Task: estimate the PBE+D3(BJ) result for WVS4 [P-6m2] (+1% uniaxial deformation along [1-100], cell otherwise fixed).
Answer: electronic density of states near the Fermi level (within about 0.2 eV) 0.301 states/eV per atom, spin polarization ratio near the Fermi energy -40.48 %, maximum atom-resolved spin moment 0.709 Bohr magnetons, ΔE vs. the undeformed cell 1.031 meV/atom and uniaxial stress (tension positive) 2.139 GPa

Task: estimate the AM05 result for SnGe2SiO8 [P3m1].
Answer: volume 22 Å3/atom

Q: What does DFT-PBE give for Hf3Cu4Ge2 [P-62m] (+1.2% [11-20] uniaxial strain)?
A: The volume is 16 Å3/atom.

Q: What does DFT-PBE give for a nanosheet of ordered W0.5Mo0.5Se2 (remark: doubtful)?
A: The electron band mass is 0.67 m_e.

Q: What does GFN1-xTB (tight binding) give for TiSeS [P-3m1] (+0.8% [11-20] uniaxial strain) (remark: doubtful: it relaxed to a cell whose proportions differ from the given one's by over 8%)?
A: The electronic density of states near the Fermi level (within about 0.2 eV) is 0.622 states/eV per atom, the ΔE vs. the undeformed cell is 0.480 meV/atom and the uniaxial stress (tension positive) is 0.681 GPa.

Task: estimate the DFT-PBEsol result for HfTiS4 [I-4m2] (at 5 GPa).
Answer: unit-cell parameter a 4.858 Å, unit-cell parameter c 9.710 Å, density ρ 5.138 g/cm3 and average nearest-neighbor distance 2.401 Å

Q: What does DFT-PBEsol give for KAs2 [Fd-3m]?
A: The volume is 23 Å3/atom.

Q: What does DFT-PBE give for Co3AuSb8 [R-3]?
A: The maximum atom-resolved spin moment is 0.000 Bohr magnetons.